2H-WS2 [P63/mmc], N on S's site next to Nb on W's site, 2H polytype, at the measured lattice, charge 0, Cs symmetry, local vibrational mode: the highest of 5 / HSE06 / harmonic wavenumber 646 cm-1
hydrogen interstitial defect in a-Ga-Zn-O, Ga/Zn = 2/1, sample #1, 168 atoms / HSE06 + transition-state theory with r²SCAN prefactors (remark: a learned potential made the glass; the activation energy is too high, to judge by measurements) / log10 of the defect's diffusivity in cm²/s (at 100 °C, Fermi level at the conduction band minimum, with trapping at charge -1) -16.1
restructured pre-fluorinated monoclinic HfO2(-111) carrying F, following adsorption of 1.5 HF molecules per nm², reaction HF(g) → HF(surface, split or whole), surface area of 1.31 nm² per cell / rev-vdW-DF2//r²SCAN+rVV10 (remark: not checked against measurements; a rebuilt layer, which a real surface needn't reach) / mean reaction energy (from zero up to this coverage) -1.21 eV / mean reaction energy (from 0.8 per nm² up to this coverage) -1.48 eV
amorphous SiO2 with 4.1 OH/nm², band of the antisymmetric Hf-O stretch of OH bonded to Hf (mixed with the motion of the slab's own bonds; one mode per cell) at the reacting site before the step O-H* + O-Hf(OH)3* → (O)2Hf(OH)2* + H2O (earlier: HfCl4 binds at O-H and loses Cl as HCl, then H2O replaces the grafted group's Cl with OH, releasing HCl (three times)), in-plane cell area of 1.5 nm² / rev-vdW-DF2 (remark: not checked against measurements; one small patch, and a learned potential made the glass; less sure, as it couples to atoms that were held) / infrared intensity (per cell, field normal to the surface) 7.8 km/mol
the third transition state in the aqueous cleavage of the Si-N bond of Si(OH)3-NHSiH3 (a cluster model of silicon nitride) by OH⁻, 2 further explicit waters, etchant at 1 mol/L, associative path; at this point: Si-N breaks and H transfer / ωB97M-V/SMD//B3LYP-D4 / Si-N Wiberg bond order (bond to the leaving group) 0.29 / intrinsic atomic orbital charge on the central Si 1.83 e / intrinsic atomic orbital charge on the leaving N -0.95 e
ruthenium monosilicide (RuSi) [Pm-3m, No. 221], substitutional rhodium impurity at the silicon site, chemical potentials bounded by the elemental phases or spontaneous vacancy formation, competing compounds not considered / optB86b-vdW on r²SCAN geometries (remark: not checked against measurements) / solution energy (Ru-rich, Rh from bulk Rh) 1.37 eV / solution energy (Si-rich, Rh from bulk Rh) 1.97 eV
germanium-I, sodium at a substitutional site, q = -3, Na displaced from the lattice site on relaxation, similar to a vacancy–interstitial complex / PBEsol (partly with r²SCAN force constants) + T-matrix (remark: not checked against measurements; from a small supercell, whose images affect the defect strongly; the host's gap nearly or wholly closes in this functional; rough, as an atom is too loosely held to be harmonic; sensitive to a small gap between the defect's levels) / lowest resonant phonon-scattering frequency (sharp or broad, from the scattering phase shifts) 1.4 THz
V on Ti's site in amorphous Ti42Si8N50, mean over sites / RPBE on r²SCAN geometries (remark: not checked against measurements; a learned potential made the glass; sites were chosen for an easy hop of the host's atom) / binding energy to a neighbouring Ti vacancy (positive if they attract) 0.06 eV
clean rutile SnO2(110), ordered monolayer of the phosphonic acid C2H7O3P (R-PO(OH)2 → RPO3H* + H*, R = ethyl, H* on a surface anion), grafting density 2.33 molecules/nm², 1 per simulation cell / rev-vdW-DF2 (remark: this kind of calculation missed its lab check; sensitive to the slab's thickness; protons moved, so the layer isn't quite the equation's product) / monolayer thickness (from the uncoated surface's top atom to the molecules', not counting H) 2.9 Å
W(110)-(2×1) with 0.5 ML of O in threefold hollow sites, Ti atom (in Cl3Ti; bonded to 3 Cl, and to 2 O of the surface) of the adsorbed product of the step TiCl4 → TiCl3* + Cl*, coverage = 0.88/nm2 / PBEsol ΔSCF on r²SCAN+rVV10 geometries (remark: not checked against measurements; the product may have lower forms; less sure for a transition metal in a compound) / core-level Ti 2p3/2 binding-energy shift (relative to Ti bonded to 4 Cl in gaseous TiCl4, after adding the adsorbate-free surface's work function) -3.98 eV
ring opening of adsorbed cyclo[C(CH)CHCHCHCH] to adsorbed CHCHCHCHCCH on the mixed Hf/N-terminated HfN(100) surface / RPBE//rev-vdW-DF2 / activation barrier from the adsorbed reactant 1.56 eV
HfO2/SiO2 on Si(110), O atom (bonded to 3 Hf at 2.00 to 2.20 Å; 2.7 Å from the defect's centre; 4.8 Å into the amorphous HfO2 from the SiO2/HfO2 interface nearest the channel's lower face) at interstitial H (charge -1; 3.7 Å into the amorphous HfO2 from the SiO2/HfO2 interface nearest the channel's lower face) in a stack / HSE06 ΔSCF (remark: atoms' shifts narrowly missed their lab check; one small model of the interface; includes a wider rearrangement of the stack; includes this model's interface dipole) / core-level O 1s binding-energy shift (relative to the mean line inside the amorphous SiO2 on the channel's upper face without the defect) -1.63 eV